First-principles data

At the optB88-vdW//r2SCAN+rVV10 level, the reaction N-H* + Si(nPr)(OMe)3 → N-Si(nPr)(OMe)2* + MeOH (Si(nPr)(OMe)3 = trimethoxy(propyl)silane) on amorphous Si3N4 with 4.3 NH2 and 4.3 NH per nm² (1.16 nm² cell) (remark: r2SCAN+rVV10 missed its lab check on barriers; its edge-sharing tetrahedra may be unusually reactive; one patch of a glass that a learned potential made; the slab has a lower form) shows an activation energy from the adsorbed state of 1.34 eV and a transition-state energy relative to the separated reactants of 0.24 eV.
According to HSE06-D3(BJ)//r2SCAN+rVV10 with a ωB97M-V cluster correction, the reaction SiH2Cl2(g) → SiH2Cl* + Cl* (dissociative adsorption) at the two atoms of one dimer (bare Si and bare Si) on (001)-(2×1) surface of Si0.25Ge0.75, hydrogen-terminated away from the reaction site (A = 2.51 nm² per surface cell) (remark: r2SCAN+rVV10 missed its lab check on barriers; one random arrangement of the alloy) has an activation barrier relative to the adsorbed state of 0.17 eV, a transition-state energy relative to the separated reactants of -0.40 eV, an E_a,rev of 2.06 eV and an overall energy barrier (largest rise from any state to a later one) of 0.17 eV.
At the optB88-vdW//r2SCAN+rVV10 level, the reaction Ru(EtCp)* + H2 → RuH* + EtCpH on a-Ta2O5 (4.7 OH/nm²) after the reaction O-H* + Ru(EtCp)2 → O-Ru(EtCp)* + EtCpH (A = 1.27 nm² per cell) (remark: not checked against measurements; a lower path may exist; one patch of a glass that a learned potential made; the adsorbed molecule has a nearly broken bond; the saddle covers only part of the step; the slab has a lower form) shows an activation energy from the adsorbed state of 1.27 eV.
At the ωB97M-V//r2SCAN+rVV10 level, the reaction O-AlMe2* + H → O-AlMe(CH2)* + H2 (hydrogen abstraction by a radical; following O-H* + AlMe3 → O-AlMe2* + CH4; the grafted Al is bonded to one O and one OH of the surface) on α-cristobalite SiO2(101) with 4.9 Q3 silanols (single Si-OH) per nm² (A = 1.63 nm² per surface cell) (remark: not checked against measurements) shows an activation barrier relative to the adsorbed state of 0.33 eV, a transition-state energy relative to the separated reactants of 0.40 eV, an activation energy of the reverse reaction starting from the adsorbed products of 0.60 eV and an overall energy barrier including desorption (largest rise from any state to a later one) of 0.40 eV.